Calculated properties

HSE06 on r2SCAN geometries predicts that an O atom (bonded to 2 In and 2 Zn; 3.85 Å from the defect) at interstitial H (charge -1; as a hydroxyl; nearest metals Zn at 2.5 Å, Zn at 2.5 Å, In at 2.6 Å, Ga at 2.7 Å and Ga at 2.9 Å) in amorphous InGaZnO4 of low density (5.53 g/cm³) (remark: such values missed their lab check; a learned potential made the glass; metals trap two of the electrons, and in HSE06 such forms are almost never as stable as charge +1) has a ¹⁷O quadrupole coupling C_Q (eQV_zz/h) of -2.15 MHz.